| Formula | Symmetry | Case | Method | Remark | Result |
|---|---|---|---|---|---|
| dissociation of adsorbed HCOOH into adsorbed CHOH and O on Ir(211) | - | - | rev-vdW-DF2 | this method missed its lab check | activation energy (Ea) relative to the adsorbed reactant state 0.64 eV; apparent activation energy relative to the gas-phase reactant -0.47 eV |
| tungstenite (WS2) | P63/mmc | F atom occupying a S lattice site | r2SCAN+rVV10 with HSE06 band edges | such peaks were too low in GaN; this method missed its lab check on levels | luminescence band maximum for radiative capture of an electron by the defect with charge +1 0.41 eV |
| N2 adsorbed on Co(0001) | - | - | rev-vdW-DF2 | this method missed its lab check | chemisorption or physisorption energy (negative if bound) -0.58 eV; formation energy (reference species: NH3(g), H2(g)) 1.11 eV |
| substrate-free Hf0.5Zr0.5O2 film 6 cation layers thick, cut parallel to the (001) plane of the non-polar Pbcn crystal | - | hkl relative to a 5.0 Å × 5.7 Å × 5.2 Å cell, alternating Hf and Zr cation planes, each surface covered with 1 H2O per 28 Å² cell | r2SCAN on r2SCAN+rVV10 geometries | not checked against measurements | formation energy relative to monoclinic P21/c bulk and gas-phase H2O at 0 K 311.8 meV per cation; relative energy of the parent bulk polymorph, referenced to bulk monoclinic P21/c 107.5 meV per cation |
| one Se atom on free-standing graphene with a six-atom hole (one ring) | - | where it lands | rev-vdW-DF2 on r2SCAN+rVV10 geometries | - | size of the largest atomic moment that opposes the main one (in its PAW sphere) 0.51 μB; size of the largest atomic moment (in its PAW sphere) 0.51 μB |
| an isolated pair of neutral Al and Sn atoms | - | lowest electronic state found, relative to the separate atoms | scalar-relativistic ωB97M-V | not checked against measurements; the basis may hold a barely bound electron too tightly | interaction potential at an internuclear distance of 0.4 Å 2315.6 eV |
| N_O in amorphous In-Ga-Zn-O (In:Ga:Zn = 2:1:2) | - | on the oxygen site formerly bound to zinc at 1.88 Å, gallium at 2.07 Å and indium at 2.16 and 2.34 Å, Fermi energy at the conduction band edge, with respect to ½N2 and ½O2 | DFT-HSE06 | a learned potential made the glass; not checked against measurements, and a related check on crystals missed; one site in one model | E_form, charge state +1 5.37 eV; E_form, charge state -1 3.95 eV |
| a-InGaZnO (In:Ga:Zn = 1:2:1) | - | O atom (bonded to 1 In and 2 Ga; 3.53 Å from the defect) at an O vacancy (charge 0; the missing O was bonded to 1 Ga and 3 Zn; nearest metals Zn at 1.5 Å, Zn at 1.6 Å, Zn at 1.6 Å, Ga at 2.7 Å and In at 3.5 Å) | LAK on r2SCAN geometries | such values missed their lab check; a learned potential made the glass | ¹⁷O quadrupolar coupling constant C_Q 5.82 MHz |
| HfO2 | Pca21 | Si on Hf's site next to interstitial H, charge +1, C1 symmetry | DFT-r2SCAN | - | bond length r(H–O) in the defect centre 0.979 Å; H···O distance from the defect H atom to the nearest acceptor it points toward 1.81 Å; mean separation of the defect's silicon atom from 5 neighbouring oxygen atoms 1.821 Å; total spin magnetic moment 0 μ_B |
| alpha-Si3N4 | P31c | C atom occupying a Si lattice site, 6c site, 4-fold coordinated by nitrogen, average site–N distance 1.74 Å | DFT-r2SCAN | - | number of unpaired electrons in the 0 charge state 0.0; number of unpaired electrons in the -1 charge state 1; number of unpaired electrons in the -2 charge state 0.0; μ_C in the PAW sphere at defect charge state q = -1 0.47 μ_B |
| anion dissociation (PHF⁻ → PH + F⁻, gas phase) | - | - | ωB97M-V//ωB97X-D3(BJ) | not checked against measurements | reaction energy for dissociation at 0 K 2.48 eV |
| the gas-phase dissociative electron attachment e⁻ + PCl4 → PCl3 + Cl⁻ | - | - | PBE0-D3(BJ)//ωB97X-D3(BJ) | not checked against measurements | thermodynamic energy threshold E_thr at 0 K -2.39 eV |
| HCO adsorbed on Rh(111) precovered with 6.0 Cl per nm² | - | 1.01 nm² cell | rev-vdW-DF2 | this method missed its lab check on clean surfaces; an adsorbed state may be short-lived | ΔΔE_ads vs. clean surface (positive = weaker binding) 0.29 eV |
| pristine platinum (111) surface | - | one impact of a neutral 6.8 eV Xe atom, incident at 30° from the normal, on a line that passes 0.53 Å from Pt at the top and 0.58 Å from Pt 2.3 Å below the top, slab at 0 K, at the moment of the greatest force on the projectile | DFT-r2SCAN | not checked against measurements; one trajectory, not a mean | P.E. w.r.t. the resting slab and a non-interacting projectile 4.30 eV |
| amorphous Ga-Zn oxide (Ga:Zn = 1:5) | - | Zn atom (bonded to 4 O; 2.86 Å from the defect) at interstitial H (charge +1; as a hydroxyl; nearest metals Ga at 2.3 Å, Zn at 2.6 Å, Ga at 2.7 Å, Zn at 2.9 Å and Zn at 3.1 Å) | HSE06 on r2SCAN geometries | such values missed their lab check; a learned potential made the glass | ⁶⁷Zn quadrupolar coupling constant C_Q 6.7 MHz |
| bare NiAl(110) surface | - | surface Al atom (bonded to 6 Ni and 4 Al, and to Cl of the adsorbate; 0.1 Å above the adsorbate-free surface's top heavy atom; one of 4 alike) beside intact adsorbed TaCl5, adsorbed at an areal density of 1.08/nm² | RPBE ΔSCF on r2SCAN+rVV10 geometries | its lab check passed, but had no case like this | ΔEB(Al 2p3/2) relative to the substrate line 0.41 eV |